{"formula": "Ta₅Rh₄Pd", "sg": "P4/mmm", "case": "(101) facet, t_film = 11.2 Å", "xc": "r2SCAN+SOC", "remark": "doubtful: it includes the strain energy of another functional's geometry", "surface energy per unit area [J m-2]": 2.7}
{"formula": "Mn₂FeGa", "sg": "Fm3̄m", "xc": "GGA-PBEsol", "a-axis lattice constant [angstrom]": 5.771, "D_calc [g cm⁻³]": 8.138, "average nearest-neighbor distance ⟨dNN⟩ [angstrom]": 2.499, "shortest interatomic contact [angstrom]": 2.499}
{"formula": "MnFe₃Co", "sg": "Imm2", "xc": "r²SCAN", "remark": "doubtful: the result may owe much to the strain of another method's geometry", "magnetic moment [Bohr magnetons per atom]": 2.5}
{"formula": "CuFeSb", "sg": "R3̄m", "case": "substitutional molybdenum impurity at the iron site, site fraction 1/8", "xc": "LDA", "density of states within about 0.4 eV of the Fermi energy [states/eV per atom]": 0.789, "electron spin polarization in an energy window around EF [%]": -27.82, "net spin magnetic moment per cell [Bohr magnetons]": 11.71, "max. atomic spin moment ms [Bohr magnetons]": 1.769}